According to rev-vdW-DF2//r2SCAN+rVV10, the reaction H(surface) + 1/2 Br2(g) → Br(surface) + 1/2 H2(g) on Ge(110), with one H on each top Ge atom, after replacing 0.7 H per nm² by Br (1.36 nm² cell) (remark: r2SCAN+rVV10 missed its lab check on metals) has a mean reaction energy (from zero up to this coverage) of -1.37 eV.
According to RPBE//r2SCAN+rVV10, the reaction OH(surface) + 1/2 F2(g) → F(surface) + 1/2 O2(g) + 1/2 H2(g) on OH-terminated MgO(111) (initial bridging hydroxyl density 13.1 nm⁻²) with 9.8 OH/nm² exchanged for F (0.92 nm² surface cell) (remark: not checked against measurements) has a mean reaction energy (from zero up to this coverage) of -1.19 eV.
At the rev-vdW-DF2//r2SCAN+rVV10 level, the reaction HCl(g) → HCl(surface, split or whole) on rearranged form of hydroxylated hexagonal La2O3(0001), with OH, after adsorbing 3.3 HCl per nm² (1.20 nm² cell) (remark: not checked against measurements; a rebuilt layer, which a real surface needn't reach) shows a mean reaction energy (from 1.7 per nm² up to this coverage) of -2.01 eV.
According to rev-vdW-DF2//r2SCAN+rVV10, the reaction F(g) → F(surface) on bare Au(111) following fluorine adsorption, 3.4 × 10¹⁴ cm⁻² F added (0.87 nm² surface cell) (remark: r2SCAN+rVV10 missed its lab check) has a mean reaction energy (from zero up to this coverage) of -2.87 eV.
At the r2SCAN+rVV10 level, the reaction HCl(g) → Cl(surface) + 1/2 H2(g) on Cl/CoSi2(111) (Si-Co-Si trilayer termination) at 12.8 Cl nm⁻², from the clean surface (1.10 nm² surface cell) (remark: not checked against measurements; a rebuilt layer, which a real surface needn't reach) shows a mean reaction energy (from zero up to this coverage) of -0.93 eV.
According to r2SCAN+rVV10, the reaction Br(g) → Br(surface) on initially bare Si(111), with adatoms and rest atoms (2×2), after adsorbing 3.9 Br per nm² (1.53 nm² cell) (remark: this method missed its lab check on metals) has a mean reaction energy (from zero up to this coverage) of -3.60 eV.
According to HSE06//r2SCAN+rVV10, the reaction O(surface) + Br2(g) → 2 Br(surface) + 1/2 O2(g) on initially bare monoclinic HfO2(-111), after replacing 6.9 O per nm² by 2 Br each (1.31 nm² cell) (remark: not checked against measurements; a rebuilt layer, which a real surface needn't reach) has a mean reaction energy (from zero up to this coverage) of 1.09 eV.
According to rev-vdW-DF2//r2SCAN+rVV10, the reaction H2S(g) → S(surface) + H2(g) on bare Rh(100) following sulfur adsorption, 3.5 × 10¹⁴ cm⁻² S added (1.15 nm² surface cell) (remark: r2SCAN+rVV10 missed its lab check) has a mean reaction energy (from zero up to this coverage) of -2.91 eV.
According to RPBE//r2SCAN+rVV10, the reaction N(surface) + 2 H2O(g) → 2 O(surface) + NH3(g) + 1/2 H2(g) on initially bare cubic TaN(100), after replacing 10.4 N per nm² by 2 O each (0.77 nm² cell) (remark: not checked against measurements; a rebuilt layer, which a real surface needn't reach; r2SCAN+rVV10's magnetism here may be an artefact; the slab may be too thin; the starting surface has a lower form) has a mean reaction energy (from zero up to this coverage) of -2.30 eV and a mean reaction energy (from 7.8 per nm² up to this coverage) of -1.66 eV.
At the rev-vdW-DF2//r2SCAN+rVV10 level, the reaction HI(g) → I(surface) + 1/2 H2(g) on bare Ru(10-10) following iodine adsorption, 2.2 × 10¹⁴ cm⁻² I added (0.92 nm² surface cell) (remark: r2SCAN+rVV10 missed its lab check; r2SCAN+rVV10's magnetism here may be an artefact) shows a mean reaction energy (from zero up to this coverage) of -2.43 eV.
At the RPBE//r2SCAN+rVV10 level, the reaction O(surface) + 1/2 S2(g) → S(surface) + 1/2 O2(g) on rearranged form of bare monoclinic ZrO2(001), after replacing 0.9 O per nm² by S (1.07 nm² surface cell) (remark: not checked against measurements) shows a mean reaction energy (from zero up to this coverage) of 1.52 eV.
According to RPBE//r2SCAN+rVV10, the reaction 1/2 Br2(g) → Br(surface) on bare W(110) following bromine adsorption, 4.7 × 10¹⁴ cm⁻² Br added (0.85 nm² surface cell) (remark: r2SCAN+rVV10 missed its lab check) has a mean reaction energy (from zero up to this coverage) of -2.12 eV and a mean reaction energy (from 3.5 per nm² up to this coverage) of -2.06 eV.
At the r2SCAN+rVV10 level, the reaction O(surface) + 2 HBr(g) → 2 Br(surface) + H2O(g) on initially clean rutile GeO2(110) with 0.9 O atoms per nm² each replaced by 2 Br atoms (1.07 nm² surface cell) (remark: not checked against measurements; sensitive to the slab's thickness) shows a mean reaction energy (from zero up to this coverage) of -1.32 eV.
At the r2SCAN+rVV10 level, the reaction H(g) → H(surface) on monolayer MoS2, after adsorbing 5.7 H per nm² (1.40 nm² cell) (remark: not checked against measurements; a rebuilt layer, which a real surface needn't reach; its electronic state is in doubt) shows a mean reaction energy (from zero up to this coverage) of -1.28 eV.
According to rev-vdW-DF2//r2SCAN+rVV10, the reaction N(surface) + 3 HBr(g) → 3 Br(surface) + NH3(g) on initially clean (10-10) surface of GaN after 3.0 N per nm² have each been replaced by 3 Br (0.99 nm² surface cell) (remark: not checked against measurements; a rebuilt layer, which a real surface needn't reach) has a mean reaction energy (from zero up to this coverage) of -3.63 eV and a mean reaction energy (from 2.0 per nm² up to this coverage) of -2.66 eV.
At the rev-vdW-DF2//r2SCAN+rVV10 level, the reaction S(g) → S(surface) on TiN(100) + 16.8 S/nm² (adsorbed on the bare surface) (0.71 nm² surface cell) (remark: not checked against measurements; a rebuilt layer, which a real surface needn't reach; the slab may be too thin) shows a mean reaction energy (from zero up to this coverage) of -3.26 eV.